{"formula": "BiPt2Te3", "sg": "P-3m1", "xc": "DFT (r2SCAN)", "shear elastic modulus [GPa]": 26, "E [GPa]": 68}
{"formula": "Co3Ni4Ga5", "sg": "P-3m1", "xc": "DFT (r2SCAN)", "shear elastic modulus [GPa]": 62, "E [GPa]": 167}
{"formula": "Pt5Te4", "sg": "I4/m", "xc": "DFT (r2SCAN)", "shear elastic modulus [GPa]": 35, "E [GPa]": 90}
{"formula": "CoGa3", "sg": "P4_2/mnm", "xc": "r²SCAN+rVV10", "shear elastic modulus [GPa]": 73, "E [GPa]": 182}
{"formula": "Li2SiSe3", "sg": "Cmc2_1", "xc": "r²SCAN+rVV10", "shear elastic modulus [GPa]": 15, "E [GPa]": 38}
{"formula": "PbCdO3·H2O", "sg": "Amm2", "xc": "DFT (r2SCAN)", "shear elastic modulus [GPa]": 35, "E [GPa]": 92}
{"formula": "ThCu2P2", "sg": "P-3m1", "xc": "r²SCAN+rVV10", "shear elastic modulus [GPa]": 41, "E [GPa]": 111}
{"formula": "TlAlO2(OH)2", "sg": "Pc", "xc": "r²SCAN+rVV10", "shear elastic modulus [GPa]": 39, "E [GPa]": 103}
{"formula": "Hf2Nb4Ge3C4", "sg": "P-6m2", "xc": "DFT (r2SCAN)", "shear elastic modulus [GPa]": 95, "E [GPa]": 246}
{"formula": "Li4Co5Ge3O16", "sg": "P2", "xc": "r²SCAN+U", "shear elastic modulus [GPa]": 94, "E [GPa]": 237}
{"formula": "bismuth diselenide", "sg": "C2/m", "xc": "r²SCAN+rVV10", "shear elastic modulus [GPa]": 16, "E [GPa]": 40}
{"formula": "Li2Co3O6", "sg": "P-3m1", "xc": "r²SCAN+U+rVV10", "shear elastic modulus [GPa]": 67, "E [GPa]": 169}
{"formula": "BaLu2Hf4S12", "sg": "C2/m", "xc": "r²SCAN+rVV10", "shear elastic modulus [GPa]": 25, "E [GPa]": 62}
{"formula": "Nb10ZnAl4", "sg": "P4_2/mnm", "xc": "DFT (r2SCAN)", "shear elastic modulus [GPa]": 88, "E [GPa]": 224}
{"formula": "Ti6C5Sb", "sg": "P6_3/mmc", "xc": "DFT (r2SCAN)", "shear elastic modulus [GPa]": 141, "E [GPa]": 346}
{"formula": "BeCoAlO4", "sg": "Pnma", "xc": "DFT (r2SCAN)", "shear elastic modulus [GPa]": 157, "E [GPa]": 388}
{"formula": "ordered Ge0.25Si0.75C", "sg": "P6_3mc", "xc": "r²SCAN+rVV10", "shear elastic modulus [GPa]": 191, "E [GPa]": 445}
{"formula": "Ca5Mg4N6", "sg": "P2_1/c", "xc": "DFT (r2SCAN)", "shear elastic modulus [GPa]": 47, "E [GPa]": 119}
{"formula": "HfZr3Si5Se", "sg": "Cmcm", "xc": "DFT (r2SCAN)", "shear elastic modulus [GPa]": 91, "E [GPa]": 222}
{"formula": "LuBiS3", "sg": "C2/m", "xc": "r²SCAN+rVV10", "shear elastic modulus [GPa]": 21, "E [GPa]": 52}
{"formula": "Ir2Ga2Si", "sg": "Pbcn", "xc": "DFT (r2SCAN)", "shear elastic modulus [GPa]": 89, "E [GPa]": 233}
{"formula": "Y2Pd6B", "sg": "R-3m", "xc": "DFT (PBEsol)", "shear elastic modulus [GPa]": 33, "E [GPa]": 92}
{"formula": "V2SiC", "sg": "P6_3/mmc", "xc": "DFT (r2SCAN)", "shear elastic modulus [GPa]": 130, "E [GPa]": 326}
{"formula": "KLiPt3Zn2Ga3", "sg": "P4/nmm", "xc": "r²SCAN+rVV10", "shear elastic modulus [GPa]": 19, "E [GPa]": 51}
{"formula": "Y2In12Sn10PTe23", "sg": "Imm2", "xc": "r²SCAN+rVV10", "shear elastic modulus [GPa]": 18, "E [GPa]": 48}
{"formula": "LiCuTe", "sg": "F-43m", "xc": "r²SCAN+rVV10", "shear elastic modulus [GPa]": 36, "E [GPa]": 89}
{"formula": "Hf2GeN4", "sg": "Fd-3m", "xc": "DFT (PBEsol)", "shear elastic modulus [GPa]": 128, "E [GPa]": 322}
{"formula": "Zr3MoN4", "sg": "Pm-3m", "xc": "DFT (r2SCAN)", "shear elastic modulus [GPa]": 144, "E [GPa]": 365}
{"formula": "LiB4N4", "sg": "C2/m", "xc": "r²SCAN+rVV10", "shear elastic modulus [GPa]": 70, "E [GPa]": 171}
{"formula": "Ir7As5Te3Se8", "sg": "R3", "xc": "r²SCAN+rVV10", "shear elastic modulus [GPa]": 88, "E [GPa]": 217}
{"formula": "Ba5Sc2Hf2O11F2", "sg": "I4/mmm", "xc": "DFT (r2SCAN)", "shear elastic modulus [GPa]": 64, "E [GPa]": 164}
{"formula": "TiPt2Zn", "sg": "Pmmn", "xc": "DFT (r2SCAN)", "shear elastic modulus [GPa]": 73, "E [GPa]": 197}